Calculated properties

[r2SCAN+rVV10] amorphous TiO2 with 4.1 OH per nm², reaction O-H* + MoCl5 → O-MoCl4* + HCl at a full inhibitor layer of acetylacetone (enol) (bound by Hacac + OH* → C5H7O2* + H2O; 2.0 per nm²), 1.46 nm² cell (remark: not checked against measurements; one patch of a glass that a learned potential made): saddle-point energy relative to the isolated reactants = -0.40 eV, activation energy from the adsorbed state = 0.49 eV, ΔE‡ shift of the TS level by the inhibitor (inhibited − uninhibited, best site on each) = 0.58 eV, ΔEr for forming the adsorbed products from the non-interacting reactants = -1.26 eV, ΔEr for non-interacting reactants going to non-interacting products = -0.95 eV
[rev-vdW-DF2//r2SCAN+rVV10] bare TiN(100), reaction [C5H4N]* + Ru(dmbd)(CO)3 → [C5H4N]Ru(dmbd)(CO)2* + CO (Ru(dmbd)(CO)3 = tricarbonyl(2,3-dimethylbutadiene)ruthenium) at a full inhibitor layer of pyridine (bound by pyridine → C5H4N* + ½ H2; 4.5 per nm²), 1.78 nm² cell (remark: not checked against measurements; a structure isn't fully relaxed; from a constrained structure, not a true saddle): saddle-point energy relative to the isolated reactants = 5.87 eV
[optB88-vdW//r2SCAN+rVV10] amorphous Si3N4 with surface densities of 4.3 NH2 and 4.3 NH per nm², reaction N-H* + Ti(NMe2)4 → N-Ti(NMe2)3* + HNMe2 (Ti(NMe2)4 = tetrakis(dimethylamido)titanium) at a full inhibitor layer of acetylacetone (enol) (bound by Hacac + NH2* → C5H7O2* + NH3; 3.4 per nm²), less one molecule per cell,, 1.16 nm² of surface per supercell (remark: not checked against measurements; a higher saddle may lie on the way; from a constrained structure, not a true saddle; its edge-sharing tetrahedra may be unusually reactive; one patch of a glass that a learned potential made; the slab has a lower form): saddle-point energy relative to the isolated reactants = 1.86 eV, activation energy from the adsorbed state = 2.65 eV, ΔE‡ shift of the TS level by the inhibitor (inhibited − uninhibited, best site on each) = 2.45 eV
[optB88-vdW//r2SCAN+rVV10] amorphous HfO2 with 6.7 OH/nm², reaction O-H* + HfCp2Cl2 → O-Hf(C5H5)2Cl* + HCl (HfCp2Cl2 = dichlorobis(cyclopentadienyl)hafnium) at a full inhibitor layer of acetylacetone (enol) (bound by Hacac + OH* → C5H7O2* + H2O; 3.3 per nm²), less one molecule per cell,, 1.19 nm² of surface per supercell (remark: not checked against measurements; a higher saddle may lie on the way; from a constrained structure, not a true saddle; one patch of a glass that a learned potential made; the true top may be higher): saddle-point energy relative to the isolated reactants = 2.29 eV, activation energy from the adsorbed state = 3.14 eV, ΔE‡ shift of the TS level by the inhibitor (inhibited − uninhibited, best site on each) = 2.97 eV
[rev-vdW-DF2 on r2SCAN+rVV10 geometries] GeO2 glass, reaction Ge-O + H2O → Ge-OH + H-O of one molecule with one Ge-O bond, mean of representative bonds, n = 3 (remark: barely checked against measurements; a learned potential made the glass; probably about 0.2 eV too low, to judge by coupled cluster on molecules; at some sites the attacked bond doesn't fully break): energy of the transition state with respect to the separated reactants (free molecule and glass) = 0.83 eV
[r2SCAN on r2SCAN+rVV10 geometries] hydrogenated amorphous silicon carbonitride (SiCN:H) with 39% H (modelled as Si36N22C28H54), reaction Si-H + H2S → Si-SH + H2 of one molecule with one Si-H bond, at one 1.5 Å bond picked as typical, with the attacked Si bonded to 1 H, 1 N and 2 C, and the leaving H to 1 Si (remark: barely checked against measurements; the glass is a bond-switching model; probably about 0.2 eV too low, to judge by coupled cluster on molecules): energy of the transition state with respect to the separated reactants (free molecule and glass) = 1.99 eV, E_act with respect to the molecule's most favorable state next to the bond = 2.18 eV
[optB88-vdW//r2SCAN+rVV10] bare Ru(0001), reaction Ru(tmm)(CO)3 → C7H5O3Ru* + H* (by C-H scission; Ru(tmm)(CO)3 = tricarbonyl(trimethylenemethane)ruthenium) at a full inhibitor layer of butanethiol (bound by BuSH → C4H9S* + ½ H2; 5.7 per nm²), less one molecule per cell,, 1.57 nm² cell (remark: not checked against measurements; an unconfirmed saddle): saddle-point energy relative to the isolated reactants = 0.63 eV, activation energy from the adsorbed state = 1.33 eV, ΔE‡ shift of the TS level by the inhibitor (inhibited − uninhibited, best site on each) = 3.36 eV
[HSE06-D3(BJ)//r2SCAN+rVV10] amorphous SiO2 with 4.1 OH/nm², reaction [C2H5O]* + MoCl5 → Cl* + [C2H5O]MoCl4 at a full inhibitor layer of ethanol (bound by EtOH + OH* → C2H5O* + H2O; 3.4 per nm²), less one molecule per cell,, 1.45 nm² of surface per supercell (remark: not checked against measurements; one patch of a glass that a learned potential made; the slab has a lower form): saddle-point energy relative to the isolated reactants = 0.29 eV, activation energy from the adsorbed state = 1.40 eV, ΔEr for forming the adsorbed products from the non-interacting reactants = -0.63 eV, ΔEr for non-interacting reactants going to non-interacting products = -0.03 eV
[rev-vdW-DF2 on r2SCAN+rVV10 geometries] porous organosilicate glass (SiCOH) with a CH3:Si ratio of 2:3 (Si27C18O45H54 model), reaction Si-O + HF → Si-F + H-O of one molecule with one Si-O bond, for one representative 1.62 Å Si–O bond, attacked Si coordinated by 3 O and 1 C, leaving O by 2 Si, Si–O–Si angle 141° (remark: barely checked against measurements; the glass is a bond-switching model; probably about 0.2 eV too low, to judge by coupled cluster on molecules): energy of the transition state with respect to the separated reactants (free molecule and glass) = 0.88 eV, E_act with respect to the molecule's most favorable state next to the bond = 1.28 eV
[rev-vdW-DF2//r2SCAN+rVV10] bare Co(0001), reaction Ru(tmm)(CO)3 → C7H5O3Ru* + H* (by C-H scission; Ru(tmm)(CO)3 = tricarbonyl(trimethylenemethane)ruthenium) at a full inhibitor layer of acetic acid (bound by AcOH → C2H3O2* + ½ H2; 6.8 per nm²), 1.47 nm² cell (remark: not checked against measurements; an unconfirmed saddle; the inhibitors move aside, over an unknown barrier): saddle-point energy relative to the isolated reactants = 2.64 eV, activation energy from the adsorbed state = 3.06 eV, ΔE‡ shift of the TS level by the inhibitor (inhibited − uninhibited, best site on each) = 4.83 eV
[r2SCAN on r2SCAN+rVV10 geometries] hydrogenated amorphous silicon nitride (SiN:H) with 20% H (modelled as Si44N62H26), reaction Si-N + CH3OH → Si-OCH3 + H-N of one molecule with one Si-N bond, at one 1.76 Å bond picked as typical, with the attacked Si bonded to 4 N, and the leaving N to 3 Si at angles of 120° and 122° to the bond (remark: barely checked against measurements; the glass is a bond-switching model; probably about 0.2 eV too low, to judge by coupled cluster on molecules; the highest of 2 saddles; the attacked bond doesn't fully break; includes a lasting rearrangement of the glass; a higher saddle may lie on the way): energy of the transition state with respect to the separated reactants (free molecule and glass) = 3.68 eV
[optB88-vdW//r2SCAN+rVV10] Mo (110), bare, reaction Mo-[C3H7Si]* + MoCl5 → Mo-MoCl4* + [C3H7Si]Cl at a full inhibitor layer of trichloro(propyl)silane (bound by Si(nPr)Cl3 → SiC3H7* + 3 Cl*; 2.0 per nm²), 1.54 nm² of surface per supercell (remark: not checked against measurements; a higher saddle may lie on the way; from a constrained structure, not a true saddle): saddle-point energy relative to the isolated reactants = -0.45 eV, activation energy from the adsorbed state = 1.40 eV
[optB88-vdW//r2SCAN+rVV10] W (110), bare, reaction Mo(NMe2)4 → C8H23MoN4* + H* (by C-H scission; Mo(NMe2)4 = tetrakis(dimethylamido)molybdenum) at a full inhibitor layer of acetylacetone (enol) (bound by Hacac → C5H7O2* + ½ H2; 2.7 per nm²), 1.48 nm² of surface per supercell (remark: not checked against measurements): saddle-point energy relative to the isolated reactants = 0.95 eV, activation energy from the adsorbed state = 1.84 eV, ΔE‡ shift of the TS level by the inhibitor (inhibited − uninhibited, best site on each) = 4.59 eV
[rev-vdW-DF2//r2SCAN+rVV10] amorphous MoO3 with 4.1 OH per nm² (a model of molybdenum's native oxide), reaction MoCl5 → MoCl4* + Cl* at a full inhibitor layer of 3-hexyne (bound by hexyne + H* → C6H11*; 2.7 per nm²), 1.46 nm² cell (remark: not checked against measurements; an unconfirmed saddle; may be too low, as electrons probably enter the slab's coarsely sampled conduction band; one patch of a glass that a learned potential made): saddle-point energy relative to the isolated reactants = -0.77 eV, ΔE‡ shift of the TS level by the inhibitor (inhibited − uninhibited, best site on each) = -0.02 eV
[r2SCAN+rVV10] amorphous Al2O3 with 7.2 OH/nm², reaction O-[C3H9Si]* + MoO2Cl2 → O-MoOCl2(O[C3H9Si])* at a full inhibitor layer of hexamethyldisilazane (bound by SiMe3(NHSiMe3) + H* → SiC3H9* + SiC3H11N; 2.7 per nm²), 1.11 nm² of surface per supercell (remark: not checked against measurements; one patch of a glass that a learned potential made; the slab has a lower form): saddle-point energy relative to the isolated reactants = 0.83 eV, activation energy from the adsorbed state = 1.44 eV, ΔEr for forming the adsorbed products from the non-interacting reactants = -0.52 eV
[ωB97M-V//r2SCAN+rVV10] amorphous Ta2O5 with 4.7 OH/nm², reaction O-[C5H13O2Si]* + MoO2Cl2 → O-MoOCl2(O[C5H13O2Si])* at a full inhibitor layer of trimethoxy(propyl)silane (bound by Si(nPr)(OMe)3 + H* → SiC5H13O2* + CH4O; 1.6 per nm²), 1.27 nm² of surface per supercell (remark: not checked against measurements; one patch of a glass that a learned potential made; the slab has a lower form): saddle-point energy relative to the isolated reactants = 0.63 eV, activation energy from the adsorbed state = 1.57 eV, ΔEr for forming the adsorbed products from the non-interacting reactants = -0.62 eV
[rev-vdW-DF2//r2SCAN+rVV10] hydroxylated monoclinic ZrO2(-111), with 4.5 bridging OH per nm², reaction O-H* + Hf(NMe2)4 → O-Hf(NMe2)3* + HNMe2 (Hf(NMe2)4 = tetrakis(dimethylamido)hafnium) at a full inhibitor layer of acetylacetone (enol) (bound by Hacac + OH* → C5H7O2* + H2O; 3.0 per nm²), 1.33 nm² cell (remark: not checked against measurements; a higher saddle may lie on the way; an unconfirmed saddle): saddle-point energy relative to the isolated reactants = 2.28 eV, activation energy from the adsorbed state = 2.78 eV, ΔE‡ shift of the TS level by the inhibitor (inhibited − uninhibited, best site on each) = 4.16 eV
[rev-vdW-DF2//r2SCAN+rVV10] Cu2O(100) with 5.6 bridging OH per nm² (a model of copper's native oxide), reaction [C2H3O2]* + Ru(tmm)(CO)3 → [C2H3O2]Ru(tmm)(CO)2* + CO (Ru(tmm)(CO)3 = tricarbonyl(trimethylenemethane)ruthenium) at a full inhibitor layer of acetic acid (bound by AcOH + OH* → C2H3O2* + H2O; 5.6 per nm²), 1.43 nm² cell (remark: not checked against measurements; an unconfirmed saddle): saddle-point energy relative to the isolated reactants = 1.58 eV, activation energy from the adsorbed state = 1.95 eV
[r2SCAN on r2SCAN+rVV10 geometries] phosphosilicate glass (PSG) with P:Si = 1:8 (Si32P4O74 model), reaction Si-O + HCl → Si-Cl + H-O of one molecule with one Si-O bond, attack on Si bonded to 4 O, cleaving one 1.63 Å bond to O that bridges 2 Si at 137°, site chosen for low product energy (remark: barely checked against measurements; the glass is a bond-switching model; probably about 0.2 eV too low, to judge by coupled cluster on molecules): energy of the transition state with respect to the separated reactants (free molecule and glass) = 2.46 eV
[rev-vdW-DF2//r2SCAN+rVV10] bare C54-phase TiSi2(001), reaction Hf(NMe2)4 → Hf(NMe2)3* + NMe2* (Hf(NMe2)4 = tetrakis(dimethylamido)hafnium) at a full inhibitor layer of butylphosphonic acid (bound by BuPO3H2 → PC4H10O3* + H*; 3.8 per nm²), 1.57 nm² of surface per supercell (remark: not checked against measurements; from a constrained structure, not a true saddle; the slab has a lower form; the top may be a constrained point on the way into the layer): saddle-point energy relative to the isolated reactants = 1.53 eV, activation energy from the adsorbed state = 2.26 eV, ΔE‡ shift of the TS level by the inhibitor (inhibited − uninhibited, best site on each) = 4.14 eV
[r2SCAN on r2SCAN+rVV10 geometries] fluorosilicate glass (SiOF) with 7% F (modelled as Si36F8O68), reaction Si-F + HF → Si-F + HF of one molecule with one Si-F bond, at one 1.58 Å bond picked as typical, with the attacked Si bonded to F at 1.58, O at 1.60, O at 1.61 and O at 1.61 Å, and the leaving F to 1 Si (remark: barely checked against measurements; the glass is a bond-switching model; probably about 0.2 eV too low, to judge by coupled cluster on molecules): energy of the transition state with respect to the separated reactants (free molecule and glass) = 1.26 eV, E_act with respect to the molecule's most favorable state next to the bond = 1.55 eV
[r2SCAN+rVV10] bare Cu(111), reaction RuCp2 → C10H9Ru* + H* (by C-H scission; RuCp2 = bis(cyclopentadienyl)ruthenium) at a full inhibitor layer of butylphosphonic acid (bound by BuPO3H2 → PC4H10O3* + ½ H2; 5.4 per nm²), 1.48 nm² cell (remark: not checked against measurements; a surface atom is drawn up, over an unknown barrier; an inhibitor lifts off the surface, over an unknown barrier; from a constrained structure, not a true saddle; includes a rearrangement of the surface; the inhibitors move aside, over an unknown barrier): saddle-point energy relative to the isolated reactants = 3.94 eV, activation energy from the adsorbed state = 4.39 eV, ΔE‡ shift of the TS level by the inhibitor (inhibited − uninhibited, best site on each) = 3.72 eV